DFT results

| formula | symmetry | method | remark | result |
|---|---|---|---|---|
| GaInZnTe4 | I-4, no. 82 | PBEsol | without LO-TO splitting | highest zone-center phonon frequency 218 cm-1 |
| Pd5Zr | Cmmm, no. 65 | LDA | - | volume 15.0 Å³/atom |